First-principles data

formula  space group  system  theory  result
PbAlGeH  P3m1  -  DFT (PBEsol)  electronic density of states near the Fermi level (within about 0.2 eV) 0.118 states/eV per atom
cubic PbZrO3  -  -  WC  calculated direct gap Eg,dir 2.361 eV
AuBi  P4/nmm  on the lattice of InBi  r²SCAN+rVV10  calculated VBM–CBM gap 0.00 eV
WMoSTe3  P3m1  +2% uniaxial strain along [11-20], other dimensions held  HSEsol  calculated VBM–CBM gap 0.73 eV